Simulation summary

Cr2S3Se in #156, (0001) surface, S-terminated, with Cr and Se beneath, from the bulk band edges by r²SCAN+rVV10 -> ionization potential 6.4 eV
O3VZn in #2 by DFT (r2SCAN) -> formation energy -2.2 eV per atom
SrSi6N8 in Imm2, (110) surface, ending in half a plane of Sr over N, from the bulk band edges by DFT (r2SCAN) -> electron affinity 0.9 eV
HfO4Si in #141, complex formed by an yttrium dopant on a hafnium site and a silicon antisite on the hafnium site by hybrid DFT (HSE06) (remark: the host may rearrange around Si_Hf–Y_Hf(+1); shallow levels aren't counted) -> highest stable charge 1 e
diamond cubic Si in #227, complex formed by a monovacancy and sulfur at a substitutional site by hybrid DFT (HSE06) (remark: at or just beyond a band edge in HSE06) -> transition level above valence band (+2/+1) -0.01 eV, transition level below conduction band (+2/+1) 1.15 eV
Ag2MgS4Sn in #111, silver antisite on the magnesium site by r²SCAN with HSE06 band edges -> transition level above valence band (0/-1) 0.69 eV, transition level below conduction band (0/-1) 0.90 eV
BSe in P-3m1 by r²SCAN+rVV10 -> energy above hull 15 meV/atom, cohesive energy 4.72 eV/atom, density 4.53 g/cm³
CuEuOSe in #129, (001) surface, terminated by half a plane of Cu, with Se beneath by DFT (r2SCAN) -> work function 5.4 eV